First-principles data

Calculations on a N substitutional on As adjacent to Ga on the As site in cubic GaAs (charge +1, spin 1/2, about C1 symmetry, nucleus: As with 4 Ga at 2.45 to 2.47 Å, 3.83 Å from the atom with the most spin) with DD-PBE0 on HSE06 geometries yield a ⁷⁵As nuclear quadrupole coupling constant of 31.3 MHz and a site spin magnetisation (Voronoi-cell integration) of 0.042 electrons. Calculations on a shorted metal-ferroelectric-metal structure of Pca2_1 ZrO2(111) with Ru(0001) as top and bottom electrodes (6 cation planes thick, hcp Ru strained to fit the film, abrupt single-domain model, polarization counted from cubic fluorite, with 1 O removed for each outermost cation at its top interface, polarized away from the top interface) with r2SCAN+rVV10 (remark: the same calculation in HSE06 missed its lab check) yield a φBn at the interface where P points from the electrode into the film of 1.41 eV, an EC − EF at the interface that the polarisation points towards of 1.81 eV, a hole injection barrier at the electrode from which the polarization points away of 2.95 eV and a Φp (P pointing toward the interface) of 2.56 eV. With TASK on r2SCAN geometries, we obtain for BP (F-43m) with Sn on 3.12% of the B sites (1.3×10²¹ cm⁻³) (periodic array of neutral dopants, at the undoped r2SCAN lattice, no spin-orbit coupling) (remark: the same calculation in HSE06 missed its lab check) a calculated ΔEg (undoped host, same electron density, jellium background) of -0.019 eV, a m*e,opt of the undoped host at matched carrier density with jellium compensation of 0.386 m_0 and an unscreened free-carrier plasma energy of the undoped crystal with as many electrons and a uniform neutralising background of 2.19 eV. With DFT (PBEsol), we obtain for the band of the Si-O stretch of OH bonded to Si (mixed with the motion of the slab's own bonds; the lower in wavenumber of 2 such; one mode per cell) at the reacting site before the step O-HfCl3* + H2O → O-HfCl2(OH)* + HCl (earlier: HfCl4 binds at O-H and loses Cl as HCl) on α-cristobalite SiO2(101) with a single-silanol density of 4.9 nm⁻² (supercell cross-section 1.6 nm²) (remark: not checked against measurements) a surface-normal component of the infrared intensity per cell of 27 km/mol. Calculations on the reaction Y-O + H2 → Y-H + H-O of one molecule with one Y-O bond in Y2O3 (amorphous) (2-bond average, typical sites) with PBE0-D3(BJ) on r2SCAN+rVV10 geometries (remark: the same calculation in r2SCAN+rVV10 missed its lab check on reaction energies; a learned potential made the glass; the search is unsure in glasses with a metal; many such bonds gave no path; at some sites the attacked bond doesn't fully break) yield an overall reaction energy from the free gas molecule and guest-free glass to the product (negative if downhill) of 0.71 eV. Calculations on Ni on Si's site in zinc-blende SiGe (F-43m) (an ordered alloy, charge -2, spin 1, about C3v symmetry, nucleus: Ni with 4 Ge at 2.33 Å, part of the defect and with the most spin) with r2SCAN on HSE06 geometries (remark: transition-metal guests' couplings missed their lab check; much of the isotropic part may be the PAW potential's error; the orbital term is left out, and may be large) yield a Fermi contact term for ⁶¹Ni of 13.7 MHz. Calculations on a Zn atom (bonded to 4 O; 3.12 Å from the defect) at an O vacancy (charge +2; the missing O was bonded to 1 In and 3 Zn; nearest metals Zn at 2.3 Å, Zn at 2.3 Å, Zn at 2.5 Å, In at 2.5 Å and Zn at 3.1 Å) in a-In-Zn-O (cation ratio In:Zn = 1:3) with LAK on r2SCAN geometries (remark: such values missed their lab check; a learned potential made the glass; includes a lasting rearrangement of the glass) yield an electric quadrupole interaction constant C_Q(⁶⁷Zn) of -14.9 MHz. Calculations on the gas-phase protolysis Ti(CH3)2Cp2 + HCOOH → Ti(HCOO)(CH3)2Cp + CpH with PW6B95-D3(BJ)//ωB97X-D3(BJ) (remark: the same calculation in ωB97M-V missed its lab check on activation energies; part of the path wasn't followed, so the barrier may be higher) yield an enthalpy barrier at 298 K with respect to the free reactants on the singlet potential energy surface of 103.2 kJ mol⁻¹. Calculations on the recoil ejection of HfS from the surface of reconstructed m-HfO2(001), clean until 2.8 O per nm² were replaced by S (E_kick = 18.43 eV away from the surface along its normal, on HfS as a whole incl. bridging ligands, single run, 4 Hf-O, 1 Hf-S and 1 S-Hf anchoring bonds, Hf 1.16 Å below the topmost atom, 1.06 nm² cell, 0 K, fragment tracked as kicked atoms with attached ligands, dissociated ones removed) with r2SCAN molecular dynamics yield a kinetic energy of the departing fragment along the surface normal at t = 14.19 fs of 16.14 eV, a kinetic energy of the departing fragment along the surface normal at t = 26.15 fs of 13.43 eV, a kinetic energy of the departing fragment along the surface normal at t = 41.77 fs of 10.63 eV, a kinetic energy of the departing fragment along the surface normal at t = 59.04 fs of 8.40 eV, a kinetic energy of the departing fragment along the surface normal at t = 77.04 fs of 6.73 eV and a kinetic energy of the departing fragment along the surface normal at t = 101.03 fs of 4.51 eV. Calculations on one Br atom on freestanding graphene perforated by a six-carbon, single-hexagon pore (at the landing position) with RPBE-D3(0) on r2SCAN+rVV10 geometries yield a total magnetic moment of 1 μ_B, a largest antiparallel atomic moment, magnitude in the PAW sphere of 0.50 μ_B and a max. local moment magnitude (PAW sphere) of 0.51 μ_B. Calculations on ZrO2 (polar orthorhombic Pca2₁) doped with Zn on 3.12% of the cation sublattice and charge-balanced by vacancies on 1.56% of O sites (-2% biaxial strain relative to the polar phase's (111) plane, lowest-energy orientation for this phase, one Zr31ZnO63 SQS cell) with DFT-LDA (remark: not checked against measurements) yield a total energy relative to the ferroelectric orthorhombic (Pca2_1) film of 0.0 meV per formula unit. Calculations on a P vacancy near the interface of Al2O3 on In-terminated InP(001) (8.0 Å into the InP from interface 1, the upper cation-terminated (001) face of InP against Al2O3, at a site bonded to 4 In) with r2SCAN meta-GGA (remark: one site in one model; a metastable level in HSE06; the same calculation in HSE06 missed its lab check) yield a Fermi level position above the InP VBM where the stable charge state changes between +1 and 0 of 0.84 eV and a Fermi level position above the InP VBM where the stable charge state changes between 0 and -1 of 0.71 eV. Calculations on RuSi (Pm-3m) (in shear on (110) along [1-11], other stresses relaxed) with r2SCAN meta-GGA yield a modulus of rigidity at low strain of 128 GPa. Calculations on one hydrogen atom introduced into the amorphous W2C structure (one structural model, bottleneck (highest saddle) of the easiest percolating pathway, distances to W: 1.75, 1.84, 2.12 Å, zero-point energy neglected) with RPBE on rescaled r2SCAN geometries (remark: not checked against measurements; for H in metallic glasses such barriers are mostly above the measured ones; a learned potential made the glass) yield an activation energy for permeation per atom relative to H2 gas of 0.95 eV and an Ea,diff of 0.79 eV. With r2SCAN on HSE06 geometries, we obtain for Tc at a substitutional site in cubic diamond (C) (charge +1, spin 1, about Td symmetry, nucleus: C with 4 C at 1.54 Å, 3.57 Å from the atom with the most spin, mean of 6 alike) (remark: in a test radical the isotropic part was over 25% off the all-electron value) an A_iso(¹³C) of 0.15 MHz and a b(¹³C) (where A∥ = a + 2b) of 0.45 MHz. With RPBE on r2SCAN geometries, we obtain for Be on Ru's site in amorphous Ru70Ta30 (mean over sites) (remark: not checked against measurements; a learned potential made the glass) an E_sub with μ_Be and μ_Ru set to the bulk elements of -0.34 eV. Calculations on a N vacancy defect adjacent to a Be substitutional on B in c-BN (charge -1, spin 1/2, about Cs symmetry, nucleus: Be with 3 N at 1.67 to 1.70 Å, part of the defect, 2.48 Å from the atom with the most spin) with DD-PBE0 on HSE06 geometries yield an isotropic part of the beryllium-9 hyperfine coupling tensor of 3.28 MHz, a ⁹Be dipolar HFC constant A_dip (A∥ = A_iso + 2A_dip) of -0.98 MHz, a ⁹Be quadrupole coupling constant of 0.78 MHz and a site spin magnetisation (Voronoi-cell integration) of 0.035 electrons. With r2SCAN + Landauer transport, we obtain for Ru substituting for Ti at the (131) twin boundary in C54 TiSi2 (1.37 solute atoms per nm², with a the shortest axis and c the longest) (remark: this method missed its lab check on pure metals' clean boundaries; may not be converged) a solute-induced increase in specific grain boundary resistance of 0 fΩ m², a resistance-area product of 1.94 fΩ m², a mean electron reflectivity of 54.7 % and a Landauer conductance per unit area of 0.2825 ×10¹⁵ S/m². Calculations on AlH(N(CH3)3)* → AlH* + N(CH3)3* on the Al-terminated Ni2Al3(10-11) surface with r2SCAN+rVV10//rev-vdW-DF2 (remark: this method puts whole depositions too far uphill) yield an energy change of the surface reaction, each species adsorbed on its own of -0.13 eV. With LAK on r2SCAN geometries, we obtain for a Ga atom (with a share of the trapped electrons; neighbours O at 1.89, 2.01 and 2.04 Å; nearest metal Zn at 2.61 Å; 1.65 Å from the defect) at an O vacancy holding one H (charge -1; as H on metal; the missing O was bonded to 1 Ga and 3 Zn; nearest metals Ga at 1.7 Å, Zn at 1.9 Å, Zn at 2.1 Å, Zn at 2.3 Å and Ga at 3.5 Å) in a-Ga-Zn-O (cation ratio Ga:Zn = 1:2) (remark: such values missed their lab check; a learned potential made the glass; metals trap two of the electrons, and in HSE06 such forms are almost never as stable as charge +1) a C_Q(⁷¹Ga) of -28.7 MHz and an EFG asymmetry parameter η of 0.68. Calculations on an added P atom in NiSi (Pnma, No. 62) (on a Si site, having kicked out the Si atom) with r2SCAN meta-GGA (remark: another form has nearly the same energy) yield an Ω_rel (supercell size: 192 sites) of 18.3 Å^3, a distance from the point-defect atom to the closest nickel atom of 2.19 Å and a Bader net charge of the phosphorus atom forming the defect of -0.76 e. Calculations on a bilayer of HfSSe (S-Hf-Se from the bottom) with its upper layer shifted 7/12 of the cell's long diagonal from AbC CbA stacking (sites lettered from the bottom, anions in capitals, AbC AcB is at 1/3) with r2SCAN+rVV10 (remark: not checked against measurements) yield an energy measured from that of the AbC AcB stacking sequence of 4.54 meV per unit cell, an interlayer separation measured between the facing planes of atoms of 3.193 Å and an electrostatic potential difference (vacuum above minus vacuum below) of -122.2 mV. Calculations on NH3 adsorbed on Rh(211) precovered with 1.7 hfac per nm² (1.78 nm² cell, hfac: hexafluoroacetylacetonate) with r2SCAN+rVV10//rev-vdW-DF2 (remark: the same calculation in rev-vdW-DF2 missed its lab check on clean surfaces; the layer has a lower arrangement that the search missed; the search may have missed a lower arrangement of the layer; the slab's lower magnetic state isn't used) yield an E_ads (negative if bound) of -1.78 eV. Calculations on a Ga vacancy near the interface of pseudomorphic Al0.5Ga0.5N on GaN(0001) (6.2 Å into the GaN from interface 1, the Ga face, (0001), of GaN against Al0.5Ga0.5N, at a site bonded to 4 N) with HSE06 hybrid DFT (remark: one site in one model; a metastable level; the defect moves or rebonds away from this site; a broken-symmetry spin state; this method missed its lab check) yield a Fermi level position above the GaN VBM where the stable charge state changes between +2 and +1 of 0.95 eV, an E_CBM(GaN) − ε(+2/+1) of 2.26 eV, a Fermi level position above the Al0.5Ga0.5N VBM where the stable charge state changes between +2 and +1 of 1.42 eV and an E_CBM(Al0.5Ga0.5N) − ε(+2/+1) of 2.73 eV.